aqueous-phase [Pd(OH)(H₂O)₃]+, square-planar geometry, singlet state by ωB97M-V/SMD//B3LYP-D4 with no outer waters => Wiberg bond order of the Pd–hydroxide bond 0.58, minimum Pd–water Wiberg bond order 0.23, max Wiberg BO for Pd–aqua bonds 0.29